Computed values

hydrogen-passivated Si<sub>0.5</sub>Ge<sub>0.5</sub>(100)-2×1 surface with a single H bonded to every dimer atom, etch step (*Ge)(*GeH)(*Si)Si(OH) + H2O(g) + H2O(g) → (*Ge)(*Si)Si(OH)2 + *GeH2 + H2O(g) (H2O breaking the Si-Ge dimer bond, with a second H2O as the proton's relay), attack on the 2.46 Å bond of Si, initial distances to O, Si, Ge and Ge of 1.66, 2.36, 2.40 and 2.46 Å respectively, 1.22 nm² slab cell by HSE06-D3(BJ)//r2SCAN+rVV10 (remark: its k-points omit Γ, so the gap may be too wide; one random arrangement of the alloy; the saddle may be that of another motion) -> calculated thin-slab band gap including surface states at the transition state 2.03 eV
amorphous SiO<sub>2</sub> with a surface F coverage of 4.1 nm⁻², etch step (*O)3SiF + HCl(g) → (*O)2SiClF + *OH (HCl breaking the Si-O back bond), Si center, neighbors before reaction F (1.56 Å), O (1.61 Å), O (1.62 Å) and O (1.64 Å), scission of the 1.64 Å bond, 1.45 nm² cell by HSE06-D3(BJ)//r2SCAN+rVV10 (remark: one edge is a state of the slab's back; one patch of a glass that a learned potential made; one site of one small amorphous model; the surface is metastable, as it has a lower form) -> calculated thin-slab energy gap before the reaction step, taking surface states into account 7.63 eV, HOMO level of the slab before the etch step (E<sub>vac</sub> = 0) -9.82 eV, position of the slab's lowest empty level prior to reaction, with the vacuum level set to zero -2.19 eV, calculated thin-slab band gap including surface states at the transition state 6.26 eV, calculated band gap of the thin slab with adsorbed products, including surface states 7.55 eV
otherwise chlorine-covered, 2×1-reconstructed (001) surface of silicon, reaction I* + H* → HI(g) (recombinative desorption) at the two atoms of one dimer (Si-I and Si-H), in-plane supercell area of 2.36 nm² by HSE06-D3(BJ)//r2SCAN+rVV10 (remark: its k-points omit Γ, so the gap may be too wide; the saddle may be that of another motion) -> calculated band gap of the thin slab at the transition state (surface states included) 1.83 eV